Simulation summary

With rev-vdW-DF2, we obtain for OH(ad) on an Ir(111) slab preloaded with 1.2 C5H4Et groups per nm² (1.61 nm² cell) a nearest surface Ir distance from adsorbate O of 2.01 Å and an O–H bond length in the adsorbate of 0.98 Å.